Calculated properties

diamond cubic Si in Fd-3m, No. 227, complex formed by bismuth on a lattice site and a native silicon interstitial, charge 0, spin 1/2, about Cs symmetry, nucleus: Si with 4 Si at 2.32 to 2.37 Å, 5.11 Å from the atom with the most spin, mean of 2 alike by HSE (remark: the isotropic part lacks core polarization) -> ²⁹Si principal hyperfine coupling constant (smallest in magnitude) -40.1 MHz, intermediate-magnitude principal value of the ²⁹Si hyperfine tensor -40.3 MHz, largest-magnitude principal value of the ²⁹Si hyperfine tensor -49.3 MHz
4H-SiC in P63mc, B on Si's site next to Cl on C's site, 4H polytype, charge +1, spin 1/2, on the hexagonal site of C and the quasi-cubic site of Si, about C1 symmetry, nucleus: Si with 4 C at 1.89 to 1.91 Å and 1 Si at 2.64 Å, 2.64 Å from the atom with the most spin by HSE (remark: the isotropic part lacks core polarization) -> ²⁹Si principal hyperfine coupling constant (smallest in magnitude) -0.47 MHz, intermediate-magnitude principal value of the ²⁹Si hyperfine tensor -0.77 MHz, largest-magnitude principal value of the ²⁹Si hyperfine tensor -5.00 MHz